Calculations on Bi2ZnS4 (No. 122) with PBE+D3(BJ) (remark: doubtful) yield a me* of 0.39 m₀.